α-cristobalite SiO2(101) with 4.9 Q³ silanols/nm², N atom (in C8H23N4Ta; bonded to 2 C and Ta) of the adsorbed product of the step O-Ta(NMe2)4* + H → O-Ta(NMe2)3(NMeCH2)* + H2 (earlier: Ta(NMe2)5 binds at O-H and loses NMe2 as HNMe2), areal coverage of 0.61 per square nanometer by r2SCAN+rVV10 (remark: the product may have lower forms) => smallest bond length d(N–C) 1.34 Å, largest bonded N–C distance 1.46 Å, interatomic distance between bonded N and Ta atoms 2.12 Å, vertical distance above the highest heavy atom of the adsorbate-free surface 4.1 Å
amorphous HfO2 surface with OH at an areal density of 6.7 nm⁻², N atom (in C6H19AlN3; bonded to 2 C and Al, and to Hf of the surface) of reacted Al(NMe2)3 (turned into C6H19AlN3 (with H from the slab, on Hf and O)), areal coverage of 0.84 per square nanometer by r2SCAN+rVV10 (remark: one small patch, and a learned potential made the glass; other products may be lower) => smallest bond length d(N–C) 1.46 Å, largest bonded N–C distance 1.47 Å, interatomic distance between bonded N and Al atoms 1.88 Å, nitrogen–hafnium bond distance to the surface 2.52 Å, vertical distance above the highest heavy atom of the adsorbate-free surface 0.9 Å
clean GaAs(110), N atom (bonded to 2 C and Ta, and to Ga of the surface) of intact adsorbed Ta(NMe2)5, areal coverage of 0.74 per square nanometer by r2SCAN+rVV10 => smallest bond length d(N–C) 1.47 Å, largest bonded N–C distance 1.48 Å, interatomic distance between bonded N and Ta atoms 2.38 Å, nitrogen–gallium bond distance to the surface 2.03 Å, vertical distance above the highest heavy atom of the adsorbate-free surface 1.7 Å
bare Mo(110), N atom (in C10H24N3W; bonded to 2 C and W) of reacted W(NtBu)2(NMe2)2 (split into C10H24N3W (on Mo) and C2H6N (on Mo)), coverage 0.65 per nm² by r2SCAN+rVV10 (remark: other products may be lower) => smallest bond length d(N–C) 1.45 Å, largest bonded N–C distance 1.46 Å, interatomic distance between bonded N and W atoms 1.97 Å, vertical distance above the highest heavy atom of the adsorbate-free surface 3.5 Å
hydroxylated wurtzite ZnO(0001) (5.6 bridging OH/nm²), N atom (in C5H13InNO; bonded to 3 C) of the adsorbed product of the step O-InMe(dmp)* + H2O → O-In(OH)(dmp)* + CH4 (earlier: InMe2(dmp) binds at O-H and loses Me as CH4; dmp = 3-dimethylaminopropyl), areal coverage of 0.92 per square nanometer by r2SCAN+rVV10 (remark: the slab has an unscreened polarization field; the product may have lower forms) => smallest bond length d(N–C) 1.46 Å, largest bonded N–C distance 1.47 Å, vertical distance above the highest heavy atom of the adsorbate-free surface 2.5 Å
bare NiSi (010) substrate (Pnma axes, b < a, c), N atom (in C8H24N4Ta; bonded to 2 C and Ta; one of 2 alike) of reacted Ta(NMe2)5 (split into C8H24N4Ta (on Ni and Si) and C2H6N (on Ni and Si)), areal coverage of 0.44 per square nanometer by r2SCAN+rVV10 (remark: the thin slab distorts; the surface is metastable, as it has a lower form; other products may be lower) => smallest bond length d(N–C) 1.45 Å, largest bonded N–C distance 1.46 Å, interatomic distance between bonded N and Ta atoms 2.05 Å, vertical distance above the highest heavy atom of the adsorbate-free surface 4.4 Å